compound; space group; functional; computed band-gap energy [eV]
Sc4Ga2O9; P2_1/c, #14; DD-r2SCANH with spin-orbit coupling; 6.55
MgCdSe2; P-4m2, #115; HSE06; 2.50
V2FeB2; P4/mbm; r2SCAN; 0.00
NaMo2(P2O7)2; P1, #1; r2SCAN+U; 1.03
KMgP; P4/nmm, #129; HSE06; 2.50
half-Heusler ZrPdPb; F-43m; HSE06; 0.52
MnTi2S6; C2/m, #12; HSE06; 0.69
Sc3Ni2Zn3; Cmcm; r2SCAN; 0.00